Computed values

Task: estimate the r2SCAN on r2SCAN+rVV10 geometries result for a C atom (in a molecule with no bond to the surface; bonded to 3 H and C; one of 3 alike) of intact adsorbed (3-aminopropyl)triethoxysilane on α-cristobalite SiO2(101) with 4.9 single silanols per nm² (coverage 0.61 per nm²).
Answer: Q_Bader of C (ground state) -0.01 e, Bader charge of C with the core hole (hole charge included) -1.12 e, gain in QTAIM electron population of the adsorbate due to the core hole (exaggerates the charge transfer) 0.04 and range (max − min) of C 1s shifts over like atoms in the initial-state approximation 0.42 eV